Simulation summary

single Pd-for-Si substitution 3.5 Å beneath the terminating Ni layer of δ-Ni₂Si(100), axes b < a < c / rev-vdW-DF2 / height of Pd relative to the top atomic plane of the clean surface: -3.74 angstrom / off-site displacement of Pd: 0.22 angstrom / shortest Pd–Ni distance: 2.43 angstrom / shortest Pd–Si distance: 2.76 angstrom / Bader charge on Pd: -0.35 e / largest shift in a host atom's position: 0.24 angstrom